Computed values

Compound; System; Theory; Remark; Result
InGaZnO₄ in the amorphous phase; "In atom (bonded to 6 O; 3.39 Å from the defect) at interstitial H (charge -1; as H on metal; nearest metals Ga at 1.7 Å, Zn at 1.8 Å, Ga at 2.9 Å, Zn at 2.9 Å and Ga at 3.2 Å)"; HSE06 on r²SCAN geometries; "such values missed their lab check, which had only other elements; a learned potential made the glass; usually not the lowest form at this charge"; quadrupole coupling C_Q of ¹¹⁵In 156 MHz
chlorine-functionalized SiO₂(101) in the α-cristobalite phase with 4.9 Cl per nm²; inhibitor layer of aniline (bound by aniline + Cl* → C6H6N* + HCl), lateral cell area: 1.63 nm²; HSE06-D3(BJ)//r²SCAN+rVV10; "r2SCAN+rVV10 missed its lab check on layers' densities and losses; this layer may not form"; saturation coverage (until sites run out or further molecules gain over 0.5 eV less than the first) 4.9 molecules per nm²